Simulation summary

r2SCAN on r2SCAN+rVV10 geometries gives aluminum substituted on the hafnium site at the 180° domain wall on (110) in ferroelectric Pca2_1 Hf$_{0.5}$Zr$_{0.5}$O$_2$ (with the tetragonal pattern reversed and the polar layers in register, cations ordered in planes that alternate along c, charge -1, defect at (0.5, 0.5, 0) of the non-polar parent's cell, one defect per 74 Å² of wall) (remark: not checked against measurements; uncorrected for its images' field, which can attract the wall) a binding energy to the wall (positive if they attract) of 0.127 eV and a size of its energy difference between the two domains of 0.001 eV.
r2SCAN on r2SCAN+rVV10 geometries gives Si in place of Hf at the 180° domain wall on (100) in polar orthorhombic (Pca21) Hf0.5Zr0.5O2 (with the tetragonal pattern reversed and the polar layers in register, cations ordered in planes that alternate along c, charge 0, defect at (0, 0, 0) of the non-polar parent's cell, one defect per 51 Å² of wall) (remark: not checked against measurements; the defect partly reverses its neighbours; the wall doesn't stay at some places; the wall slides freely from some places) a binding energy to the wall (positive if they attract) of 0.067 eV.
PBEsol on r2SCAN+rVV10 geometries predicts that La in place of Hf at the 180° domain wall on (100) in polar orthorhombic (Pca21) HfO2 (with the tetragonal pattern reversed and the polar layers in register, charge -1, defect at (0, 0, 0) of the non-polar parent's cell, one defect per 51 Å² of wall) (remark: not checked against measurements; uncorrected for its images' field, which can attract the wall) has a binding energy to the wall (positive if they attract) of 0.390 eV and a size of its energy difference between the two domains of 0.003 eV.
LDA on r2SCAN+rVV10 geometries predicts that paired Y_Hf and V_O at the 180° DW on (010) in o-HfO$_2$ (Pca2_1) (DW with no tetragonal-mode reversal or polar-layer shift, charge state +1, complex at (0, 0, 0) and (0.25, -0.25, 0.25) of the nonpolar parent, 3-coordinate O site, 53 Å² of DW per complex) (remark: not checked against measurements; the wall slides freely from some places; the wall is held partway through a step, so it depends on the defects' spacing; uncorrected for its images' field, which can attract the wall) has a binding energy to the wall (positive if they attract) of 0.531 eV.